r2SCAN+rVV10 run on isobutane adsorbed on α-cristobalite SiO2(101) with 4.9 single silanols per nm², coverage 0.61 per nm², intact (remark: this method missed its lab check) finished: adsorption energy (negative if bound) = -0.36 eV